{"formula": "a layer of atomic O on the Ru(10-11) surface", "case": "15.1 O atoms/nm²", "xc": "r2SCAN+rVV10 on rescaled rev-vdW-DF2 geometries", "remark": "the same calculation in rev-vdW-DF2 missed its lab check on pure metals", "mean E_ads per O from H2O(g) with release of H2(g), negative for exothermic adsorption [eV]": 0.31}